DFT (PBE) predicts that ZrSiC2 [R3m] (+1.5% biaxial strain parallel to (0001)) has a lattice strain perpendicular to the (0001) planes of -0.785 %. DFT-LDA gives magnesium zinc selenide (MgZnSe2) [P3m1] (P3m1 ordered phase, 25% dissimilar pairs) an E_rel (reference: P3m1 ordering, 38% unlike pairs) of -2.018 meV per atom. HSE06@PBE predicts that indium aluminum oxide (InAlO3) [R32] (-0.5% biaxial strain parallel to (0001)) has a theoretical E_gap of 4.26 eV. DFT (PBEsol) gives the Au-In-Bi compound Au3InBi4 [P-3m1] an average volume per atom of 26.4 Å³/atom.